First-principles data

## CaUMo₄O₁₆ (space group P2/c)
r2SCAN meta-GGA results
elastic constant (C46): 0.8 GPa

## Ca2ScAg3 (space group P4/mmm)
r2SCAN meta-GGA results
colour CIELAB (L*): 80
colour CIELAB (a*): 2
colour CIELAB (b*): 11
colour CIELAB (C*): 12